Ga4GeSb2Te (space group I-42m) / r2SCAN+rVV10 / mass per unit volume 5.49 g/cm^3 / energy relative to competing phases 5 meV/atom / cohesive energy 3.25 eV per atom
CaTiTeO6 (space group P21/c) / DFT-r2SCAN / mass per unit volume 4.74 g/cm^3 / energy relative to competing phases 44 meV/atom / cohesive energy 5.30 eV per atom